Q: What does DFT-PBE give for La2TiMnO6 (P4/mmm)?
A: The density of states within about 0.2 eV of the Fermi energy is 0.322 states/eV per atom, the spin polarization near the Fermi level is -36.74 % and the largest atomic spin magnetic moment is 2.981 Bohr magnetons.

Q: What does DFT-PBEsol give for Sn$_{4}$Pt (No. 68)?
A: The density of states within about 0.2 eV of the Fermi energy is 0.348 states/eV per atom.

Task: estimate the DFT-PBEsol result for TaOS (No. 31).
Answer: density of states within about 0.2 eV of the Fermi energy 0.507 states/eV per atom

Q: What does DFT-PBEsol give for GeScSbSe$_{2}$Te$_{2}$ (No. 119) (remark: doubtful)?
A: The density of states within about 0.2 eV of the Fermi energy is 0.152 states/eV per atom.

Q: What does DFT (LDA) give for MoTiSr$_{2}$O$_{6}$ (No. 87) ((110) plane strained biaxially by +2%)?
A: The density of states within about 0.2 eV of the Fermi energy is 0.336 states/eV per atom and the largest atomic spin magnetic moment is 0.000 Bohr magnetons.

Task: estimate the DFT (LDA) result for NbW$_{7}$ (No. 115) (under uniaxial strain of +1.6% in the [100] direction) (remark: doubtful).
Answer: density of states within about 0.2 eV of the Fermi energy 0.457 states/eV per atom

Task: estimate the DFT (LDA) result for FeScGe (No. 189) (at the lattice parameters of ScRuGe).
Answer: density of states within about 0.2 eV of the Fermi energy 0.605 states/eV per atom

Task: estimate the rVV10 result for ordered W$_{0.5}$Mo$_{0.5}$Se$_{3}$ (No. 38).
Answer: density of states within about 0.2 eV of the Fermi energy 0.512 states/eV per atom, VRH shear modulus G 20.75 GPa and E$_{Hill}$ 51.93 GPa

Q: What does DFT-PBEsol give for KYNiO3 (Imm2) (on the lattice of KYPdO3) (remark: doubtful)?
A: The density of states within about 0.2 eV of the Fermi energy is 0.391 states/eV per atom.

Task: estimate the GFN1-xTB (tight binding) result for GeC$_{3}$Si$_{6}$ (No. 8) ((001) plane strained biaxially by -1%).
Answer: density of states within about 0.2 eV of the Fermi energy 0.060 states/eV per atom, E(ε) − E(0) 2.327 meV atom⁻¹ and average in-plane normal stress (+ tensile, − compressive) -2.395 GPa

Q: What does PBE+D3(BJ) give for ZnSiN$_{2}$ (zinc silicon nitride) (No. 187) (pressure: 6 GPa)?
A: The density of states within about 0.2 eV of the Fermi energy is 0.259 states/eV per atom and the ⟨v$_{F}$⟩ is 5.308 10⁵ m/s.

Q: What does PW91 give for NiTaH (No. 38)?
A: The density of states within about 0.2 eV of the Fermi energy is 0.674 states/eV per atom and the ⟨v$_{F}$⟩ is 4.343 10⁵ m/s.

Task: estimate the DFT-PBEsol result for ordered TiSe$_{0.5}$S$_{0.5}$ (No. 25) (+3.6% biaxial strain parallel to (010), zero out-of-plane strain) (remark: doubtful).
Answer: density of states within about 0.2 eV of the Fermi energy 0.210 states/eV per atom

Task: estimate the optB88-vdW result for Ti5Al2C3 (R-3m).
Answer: density of states within about 0.2 eV of the Fermi energy 0.336 states/eV per atom

Q: What does DFT-r2SCAN give for Cr3Ge (Pm-3n) (-2% uniaxial strain along [110])?
A: The density of states within about 0.2 eV of the Fermi energy is 0.706 states/eV per atom, the E(ε) − E(0) is 5.486 meV atom⁻¹ and the applied uniaxial stress (σ > 0 for tension) is -7.595 GPa.

Task: estimate the DFT-PBEsol result for NiCo$_{2}$Ti$_{3}$Si$_{3}$ (No. 38) (under uniaxial strain of -3% in the [100] direction).
Answer: density of states within about 0.2 eV of the Fermi energy 0.846 states/eV per atom, E(ε) − E(0) 7.247 meV atom⁻¹ and applied uniaxial stress (σ > 0 for tension) -5.178 GPa